Calculated properties

(101) surface of α-cristobalite SiO2 with a single-silanol density of 4.9 nm⁻², O atom (in H5O3Si2; bonded to H and O; accepting an H bond from O, donating an H bond to O) of the adsorbed product of the step O-SiH2(SiH3)* + O3 → O-SiH(SiH3)(OOOH)* (earlier: Si3H8 binds at O-H and loses SiH3 as SiH4), coverage 0.61 per nm²; r2SCAN+rVV10 (remark: the product may have lower forms); bond length O-H 0.99 Å; bond length O-O 1.41 Å; hydrogen-bond length from H to its acceptor (accepted from O) 1.95 Å; hydrogen-bond length from H to its acceptor (donated to O) 1.75 Å; height above the adsorbate-free surface's top heavy atom 1.1 Å
amorphous InGaZnO_x (In/Ga/Zn molar ratio 1/1/2), Zn atom (neighbours O at 1.84, 1.85 and 1.99 Å; nearest metal Ga at 2.96 Å; 2.58 Å from the defect) at an O vacancy (charge +2; the missing O was bonded to 2 Ga and 1 Zn; nearest metals Zn at 2.6 Å, Ga at 2.9 Å, Ga at 3.0 Å, Zn at 3.1 Å and Zn at 3.2 Å); r2SCAN ΔSCF (remark: not checked against measurements; a learned potential made the glass; includes a lasting rearrangement of the glass; without the cell's charged background, about 0.2 eV higher per unit of positive charge); core-level Zn 2p binding-energy shift (relative to its element's mean in the defect-free film) 0.68 eV
m-HfO2, nearest-neighbor V_O–V_O pair, on the O site with 4 Hf neighbours at a mean 2.20 Å and the O site with 3 Hf neighbours at a mean 2.08 Å, net spin 0 μB at charge +2 and 1 μB at charge +1, in a metastable form at charge +2; hybrid DFT (HSE06) (remark: the pair isn't bound at some charges); transition level above valence band (+2/+1) 3.63 eV; transition level below conduction band (+2/+1) 2.09 eV
gas-phase ligand exchange TiCpCl3 + Al(CH3)3 → Ti(CH3)Cl3 + Al(CH3)2Cp; ωB97M-V//ωB97X-D3(BJ) (remark: not checked against measurements; a lower saddle may exist); transition-state enthalpy at 298 K (relative to the separated reactants, singlet path, step 1 of 2) 156.8 kJ/mol
F-covered monoclinic ZrO2(-111), 18.0 F atoms/nm², reaction Zr* + F* + CH3OH(g) → Zr(OCH3)* + HF(g) at a top Zr atom (originally bonded to 6 F; already out on the surface, 6.4 Å from its lattice site), in a rebuilt form of the surface, 1.33 nm² cell; HSE06-D3(BJ)//r2SCAN+rVV10 (remark: not checked against measurements; includes a rearrangement of the surface; the surface has many rebuilt forms, and lower ones may exist; the surface is metastable, as it has a lower form); reaction energy of the ligand's uptake 0.30 eV
bond-breaking step that turns adsorbed N(CH3)2 into adsorbed CH3NCH2 plus hydrogen adatom on Si/Ti-terminated Ti5Si3(0001); optB88-vdW//rev-vdW-DF2 (remark: the same calculation in rev-vdW-DF2 missed its lab check; the program warned about an electronic state; the saddle has no imaginary mode on a rigid slab; the saddle is mainly another motion than the bond's breaking); activation barrier from the adsorbed reactant 0.80 eV
monoclinic ZrO2, nearest-neighbor F_O–Ge_Zr pair, charge 0, spin 1/2, on the O site with 3 Zr at a mean 2.09 Å, about C1 symmetry, nucleus: Zr with 7 O at 2.06 to 2.28 Å, 3.74 Å from the atom with the most spin; hybrid DFT (HSE06) (remark: this charge is never the stable one; the isotropic part is numerically unsure by about 3 MHz; the isotropic part lacks core polarization); principal ⁹¹Zr hyperfine value (smallest in size) -3.01 MHz; principal ⁹¹Zr hyperfine value (middle in size) -3.36 MHz; principal ⁹¹Zr hyperfine value (largest in size) -5.18 MHz
reaction Ta(NH3)Cp(CO)* → Ta(NH2)Cp(CO)* + H* on N-terminated ε-TaN(10-11); RPBE//rev-vdW-DF2 (remark: the barrier may be too low, as DFT didn't follow the whole path); activation barrier from the adsorbed reactant 1.05 eV
gaseous TeH(CF3), name: hydrido(trifluoromethyl)tellurium; binary-encounter-Bethe (BEB) theory on Hartree-Fock orbitals with an ωB97M-V threshold (remark: this method missed its lab check); peak total electron-impact ionization cross section 8.76 Å²
TiSi (Pnma), vacancy-mediated platinum diffusion, on Ti's site, paired with a vacancy of Ti, axes b < c < a; optB86b-vdW on r2SCAN geometries (remark: not checked against measurements; activation energies built on it missed their lab check); migration barrier (along [010]) 3.19 eV; upper bound on the migration barrier (in all three dimensions) 3.66 eV; top of the highest hop in which the guest moves (above the lowest guest-vacancy pair) 1.27 eV
(211)-oriented SrF2 surface (Fm-3m), fluorite-type structure, 15.4 Å slab, relaxed in the 1×1 cell, cut between atomic planes 1.18 Å apart, with Sr and F outermost on both sides, for the Sr atom 0.94 Å below the outermost atom; DFT (r2SCAN) (remark: the clean faces are a reconstruction, which may need heat to form); outward displacement from the bulk site 0.09 Å; lateral displacement from the bulk site 0.23 Å; Bader charge 1.72 e; shortest Sr-F distance 2.361 Å
near-interface C dangling bond with three Si back-bonds at Al2O3/4H-SiC(0001), 0.9 Å into the 4H-SiC from interface 2, the C face, (000-1), of 4H-SiC against Al2O3, total charge +1, reaction: C-H → bare C + H in a nearby bond; HISS (remark: one path at one site in one model; the bonds that change differ from those named; the same calculation in HSE06 missed its lab check); energy of the transition state relative to the neutral passivated site alone and a hole at the valence edge of 4H-SiC 2.86 eV; energy of the final state relative to the neutral passivated site alone and a hole at the valence edge of 4H-SiC -0.16 eV
β-Ga2O3 (C2/m), nearest-neighbor Be_Ga–Li_i pair, charge +1, spin 1/2, on the Ga site with 4 O at a mean 1.84 Å, about Cs symmetry, nucleus: Ga with 6 O at 1.91 to 2.08 Å, 2.08 Å from the atom with the most spin, mean of 2 alike; r2SCAN on HSE06 geometries; quadrupole coupling eQVzz/h of ⁶⁹Ga -10.1 MHz; net spin on the atom (in its Voronoi cell) -0.006 electrons
interstitial O near the interface of SiO2 on Si(001), 1.3 Å into the Si from interface 1, bonded to 2 Si at charge 0; hybrid DFT (HSE06) (remark: one site in one model; shallow levels aren't counted; the defect moves or rebonds away from this site); stable charge across the gap of Si 0.00 e
ZnS (F-43m), in tension along [100], other stresses relaxed; DFT (r2SCAN) (remark: past the first instability in r2SCAN); stiffness of the softest long-wavelength acoustic wave (at 32.5% tensile strain) 0.5 GPa; stiffness of the softest long-wavelength acoustic wave (at 35% tensile strain) -4.7 GPa; stiffness of the softest long-wavelength acoustic wave (at 37.5% tensile strain) -11.0 GPa; stiffness of the softest long-wavelength acoustic wave (at 40% tensile strain) -17.6 GPa; stiffness of the softest long-wavelength acoustic wave (at 45% tensile strain) -31.5 GPa
Ge(111), with one H on each top Ge atom, after adsorbing 0.8 O per nm², reaction H2O(g) → O(surface) + H2(g), 1.25 nm² cell; r2SCAN+rVV10 (remark: this method missed its lab check on metals); mean reaction energy (from zero up to this coverage) -0.04 eV
c-In2O3, nearest-neighbor Zn_In–V_O pair, in its lowest form at each charge; DD-r2SCAN (remark: not checked against measurements); relaxation volume (charge +1, Fermi level at the valence band top) -1.8 Å³; relaxation volume (charge +1, Fermi level at the conduction band bottom) 3.9 Å³; slope of the formation energy with tensile biaxial strain in the (001) plane (charge +1, Fermi level at the valence band top, minimum over orientations) 15 meV/%; slope of the formation energy with tensile biaxial strain in the (001) plane (charge +1, Fermi level at the valence band top, maximum over orientations) 27 meV/%; slope of the formation energy with tensile strain under uniaxial stress along [110] (charge +1, Fermi level at the valence band top, minimum over orientations) -27 meV/%; slope of the formation energy with tensile strain under uniaxial stress along [110] (charge +1, Fermi level at the valence band top, maximum over orientations) 42 meV/%
Al3GaP4 (P-43m), point defect Nb_Ga, an ordered alloy; hybrid DFT (HSE06); zero phonon line (electron capture at charge +1) 1.40 eV; relaxation energy (electron capture at charge +1) 0.16 eV; mean phonon energy (electron capture at charge +1) 46 meV; lower bound on the Huang Rhys factor (electron capture at charge +1) 3.4; classical barrier to nonradiative capture (electron capture at charge +1) 2.44 eV; emission peak if radiative (electron capture at charge +1) 1.24 eV
a free-standing (001) film of 6 cation layers cut from polar orthorhombic (Pca21) ZrO2, polar axis c, 1×2 cell, with 2 × (OH⁻ added on the positive face and H⁺ added on the negative face), doped with 1 Y for Zr and 1 interstitial H per 53 Å² cell, dopants in the outermost cation layer at the polarization's positive face; LDA on r2SCAN+rVV10 geometries (remark: the same calculation in r2SCAN+rVV10 missed its lab check; includes a lasting rearrangement of the host); segregation energy from the film's middle (negative if favorable) -0.817 eV per Y
gaseous VCl3(SH), name: trichloro(sulfanyl)vanadium; binary-encounter-Bethe (BEB) theory on Hartree-Fock orbitals with an ωB97M-V threshold (remark: not checked against measurements; its ionization threshold is unsure); electron-impact ionization rate coefficient (Maxwellian electrons, kT = 2 eV) 2.2e-16 m³/s
bare Mo(110) slab, one impact of a neutral 50 eV Ar atom, incident at 55° from the normal, on a line that passes 1.28 Å from Mo at the top and 1.59 Å from Mo at the top, slab at 0 K, depths below the host's highest atom, negative above it; r2SCAN molecular dynamics (remark: one trajectory, not a mean); gain in potential energy (at 104.7 fs) 5.79 eV; gain in potential energy (at 146.3 fs) 4.47 eV
isolated Co adatom on Al(111); r2SCAN+rVV10 (remark: this method missed its lab check on metal adatoms; functionals disagree on its spin; one such structure, met by chance); adsorption energy from the free atom, once it has entered or rearranged the surface -4.755 eV
amorphous oxide of In and Ga in the atomic ratio 2:1, Ga atom (with a share of the trapped electrons; neighbours O at 1.86, 1.91 and 1.98 Å; nearest metal In at 2.62 Å; 2.75 Å from the defect) at an O vacancy holding one H (charge -1; as H on metal; the missing O was bonded to 2 In and 1 Ga; nearest metals In at 1.9 Å, In at 2.0 Å, Ga at 2.8 Å, In at 3.4 Å and In at 3.4 Å); HSE06 ΔSCF on r2SCAN geometries (remark: not checked against measurements; a learned potential made the glass; it may ionize in a larger cell; metals trap two of the electrons, and in HSE06 such forms are almost never as stable as charge +1; includes a lasting rearrangement of the glass; without the cell's charged background, about 0.2 eV higher per unit of positive charge); core-level Ga 2p binding-energy shift (relative to its element's mean in the defect-free film) -0.73 eV
substitutional La on the Al site at the 180° domain wall lying in the (10-10) plane of wurtzite AlN, the zigzag inversion boundary IDB*, charge 0, one defect per 185 Å² of wall, wall moving held flat; r2SCAN on r2SCAN+rVV10 geometries (remark: not checked against measurements); barrier for the same area of wall without the defect 6.017 eV